DFT results

Q: What does r²SCAN give for an O atom (bonded to 3 Ga; 3.10 Å from the defect) at interstitial H (charge +1; as a hydroxyl; nearest metals Zn at 2.3 Å, Zn at 2.5 Å, Ga at 2.6 Å, Zn at 2.8 Å and Ga at 2.9 Å) in amorphous Ga-Zn oxide (Ga:Zn = 1:2) (remark: not checked against measurements; a learned potential made the glass; includes a lasting rearrangement of the glass; without the cell's charged background, about 0.2 eV higher per unit of positive charge; with the core hole its sign may differ)?
A: The initial-state ΔBE(O 1s) vs. the O mean in the defect-free film is -0.51 eV and the initial-state oxygen 1s core-electron binding energy minus that of the same atom without the defect is 0.06 eV.

Q: What does r²SCAN give for an O atom (bonded to 4 In; 2.71 Å from the defect) at interstitial H (charge -1; as a hydroxyl; nearest metals In at 2.4 Å, In at 2.7 Å, In at 2.8 Å, In at 2.8 Å and Zn at 3.2 Å) in amorphous In-Zn oxide (In:Zn = 5:1) (remark: not checked against measurements; a learned potential made the glass; it may ionize in a larger cell; metals trap two of the electrons, and in HSE06 such forms are almost never as stable as charge +1; includes a lasting rearrangement of the glass; without the cell's charged background, about 0.2 eV higher per unit of positive charge; with the core hole its sign may differ)?
A: The initial-state ΔBE(O 1s) vs. the O mean in the defect-free film is 0.27 eV and the initial-state oxygen 1s core-electron binding energy minus that of the same atom without the defect is -0.01 eV.

Q: What does r²SCAN give for an O atom (bonded to 1 In and 3 Zn; to 2 In and 2 Zn without the defect; 2.79 Å from the defect) at an O vacancy with one H 4.0 Å away (charge -1; as H on metal; the missing O was bonded to 4 Zn; the metals nearest to the vacant site are In at 1.9 Å, Zn at 2.0 Å, Zn at 2.0 Å, Zn at 2.0 Å and In at 3.2 Å) in indium zinc oxide (amorphous, 1 In per 5 Zn) (remark: not checked against measurements; a learned potential made the glass; it may ionize in a larger cell; metals trap two of the electrons, and in HSE06 such forms are almost never as stable as charge +1; without the cell's charged background, about 0.2 eV higher per unit of positive charge; with the core hole its sign may differ)?
A: The initial-state ΔBE(O 1s) vs. the O mean in the defect-free film is -0.19 eV and the initial-state oxygen 1s core-electron binding energy minus that of the same atom without the defect is -0.10 eV.

Q: What does r²SCAN give for an O atom (bonded to 4 In; 2.64 Å from the defect) at an O vacancy (charge 0; the missing O was bonded to 2 In, 1 Ga and 1 Zn; nearest metals Ga at 1.4 Å, In at 2.0 Å, In at 2.2 Å, Zn at 2.6 Å and Ga at 3.2 Å) in amorphous In-Ga-Zn oxide (In:Ga:Zn = 3:1:1) (remark: not checked against measurements; a learned potential made the glass; it may ionize in a larger cell; with the core hole its sign may differ)?
A: The initial-state ΔBE(O 1s) vs. the O mean in the defect-free film is 0.46 eV and the initial-state oxygen 1s core-electron binding energy minus that of the same atom without the defect is 0.28 eV.

Q: What does r²SCAN give for an O atom (bonded to 2 In and 1 Zn; 3.46 Å from the defect) at an O vacancy holding two H (charge 0; as two H on metals; the missing O was bonded to 2 In and 1 Ga; nearest metals In at 1.8 Å, In at 2.1 Å, Ga at 2.9 Å, In at 3.2 Å and In at 3.5 Å) in amorphous indium gallium zinc oxide with an atomic ratio of In:Ga:Zn = 10:1:1 (remark: not checked against measurements; a learned potential made the glass; with the core hole its sign may differ)?
A: The initial-state ΔBE(O 1s) vs. the O mean in the defect-free film is -0.64 eV and the initial-state oxygen 1s core-electron binding energy minus that of the same atom without the defect is 0.02 eV.

Q: What does r²SCAN give for an O atom (bonded to 1 In and 2 Ga; 2.60 Å from the defect) at an O vacancy with one H 2.1 Å away (charge -1; as H on metal; the missing O was bonded to 1 In and 2 Ga; the metals nearest to the vacant site are Ga at 1.6 Å, Ga at 1.6 Å, In at 2.3 Å, Ga at 3.5 Å and Ga at 3.8 Å) in amorphous indium gallium zinc oxide with an atomic ratio of In:Ga:Zn = 2:3:1 (remark: not checked against measurements; a learned potential made the glass; metals trap two of the electrons, and in HSE06 such forms are almost never as stable as charge +1; without the cell's charged background, about 0.2 eV higher per unit of positive charge; with the core hole its sign may differ)?
A: The initial-state ΔBE(O 1s) vs. the O mean in the defect-free film is 0.03 eV and the initial-state oxygen 1s core-electron binding energy minus that of the same atom without the defect is -0.12 eV.

Q: What does r²SCAN give for an O atom (bonded to 1 In, 2 Ga and 1 Zn; 3.61 Å from the defect) at an O vacancy (charge 0; the missing O was bonded to 2 Ga and 1 Zn; nearest metals Ga at 1.5 Å, Ga at 1.6 Å, Zn at 2.7 Å, Ga at 3.0 Å and Ga at 3.5 Å) in amorphous indium gallium zinc oxide with an atomic ratio of In:Ga:Zn = 1:4:1 (remark: not checked against measurements; a learned potential made the glass; with the core hole its sign may differ)?
A: The initial-state ΔBE(O 1s) vs. the O mean in the defect-free film is 0.58 eV and the initial-state oxygen 1s core-electron binding energy minus that of the same atom without the defect is 0.49 eV.

Task: estimate the r²SCAN result for an O atom (bonded to 3 Ga; 3.26 Å from the defect) at an O vacancy holding one H (charge -1; as H on metal; the missing O was bonded to 3 Ga; nearest metals Ga at 1.7 Å, Ga at 1.9 Å, Ga at 2.1 Å, Ga at 3.1 Å and Ga at 3.3 Å) in glassy Ga2O3 (remark: not checked against measurements; a learned potential made the glass; metals trap two of the electrons; includes a lasting rearrangement of the glass; without the cell's charged background, about 0.2 eV higher per unit of positive charge; with the core hole its sign may differ).
Answer: initial-state ΔBE(O 1s) vs. the O mean in the defect-free film -0.34 eV and initial-state oxygen 1s core-electron binding energy minus that of the same atom without the defect -0.18 eV

Q: What does r²SCAN give for an O atom (bonded to 2 In and 1 Zn; to 3 In and 1 Zn without the defect; 3.02 Å from the defect) at interstitial H (charge +1; as a hydroxyl; nearest metals Zn at 2.5 Å, Zn at 2.5 Å, Ga at 2.5 Å, In at 2.7 Å and In at 3.2 Å) in amorphous indium gallium zinc oxide with an atomic ratio of In:Ga:Zn = 2:1:2 (remark: not checked against measurements; a learned potential made the glass; without the cell's charged background, about 0.2 eV higher per unit of positive charge; with the core hole its sign may differ)?
A: The initial-state ΔBE(O 1s) vs. the O mean in the defect-free film is -0.45 eV and the initial-state oxygen 1s core-electron binding energy minus that of the same atom without the defect is -0.01 eV.

Q: What does r²SCAN give for an O atom (bonded to 1 Ga and 3 Zn; 2.98 Å from the defect) at interstitial H (charge +1; as a hydroxyl; nearest metals Ga at 2.4 Å, Zn at 2.5 Å, Ga at 2.8 Å, Zn at 2.9 Å and Ga at 3.1 Å) in amorphous indium gallium zinc oxide with an atomic ratio of In:Ga:Zn = 3:2:1 (remark: not checked against measurements; a learned potential made the glass; without the cell's charged background, about 0.2 eV higher per unit of positive charge; with the core hole its sign may differ)?
A: The initial-state ΔBE(O 1s) vs. the O mean in the defect-free film is -0.01 eV and the initial-state oxygen 1s core-electron binding energy minus that of the same atom without the defect is 0.00 eV.

Q: What does r²SCAN give for an O atom (bonded to 2 In and 1 Ga; 3.09 Å from the defect) at interstitial H (charge +1; as a hydroxyl; nearest metals Ga at 2.4 Å, In at 2.6 Å, Ga at 2.9 Å, In at 2.9 Å and In at 3.1 Å) in amorphous In-Ga oxide (In:Ga = 2:1) (remark: not checked against measurements; a learned potential made the glass; without the cell's charged background, about 0.2 eV higher per unit of positive charge; with the core hole its sign may differ)?
A: The initial-state ΔBE(O 1s) vs. the O mean in the defect-free film is -0.01 eV and the initial-state oxygen 1s core-electron binding energy minus that of the same atom without the defect is 0.20 eV.

Task: estimate the r²SCAN result for an O atom (bonded to 2 In and 2 Zn; 3.62 Å from the defect) at an O vacancy holding one H (charge -1; as H on metal; the missing O was bonded to 3 In and 2 Zn; nearest metals In at 1.8 Å, Zn at 2.1 Å, In at 2.3 Å, In at 2.8 Å and Zn at 2.9 Å) in indium zinc oxide (amorphous, 1 In per 2 Zn) (remark: not checked against measurements; a learned potential made the glass; it may ionize in a larger cell; metals trap two of the electrons, and in HSE06 such forms are almost never as stable as charge +1; without the cell's charged background, about 0.2 eV higher per unit of positive charge; with the core hole its sign may differ).
Answer: initial-state ΔBE(O 1s) vs. the O mean in the defect-free film -0.32 eV and initial-state oxygen 1s core-electron binding energy minus that of the same atom without the defect -0.35 eV